Simulation summary

crystal & symmetry & method & ΔEf [eV/atom] \\
\hline
trigonal SnZnAg2H8 & P3m1, No. 156 & PET-MAD-S 1.6 (machine-learned potential) & 0.5 \\
CePbSc2O6 & R32 & GGA-PBE & -2.9 \\